Within harmonic transition-state theory on RPBE//rev-vdW-DF2, the reaction IrO(MeCp)* → Ir(MeCp)* + O* on Ir(211) (remark: an adsorbate's ring lies on the surface, and has nearly left its metal) is found to have a log10 of the forward rate constant in s⁻¹ (200 °C) of 8.5, a log10 of the forward rate constant in s⁻¹ (300 °C) of 9.3 and a log10 of the forward rate constant in s⁻¹ (400 °C) of 9.8.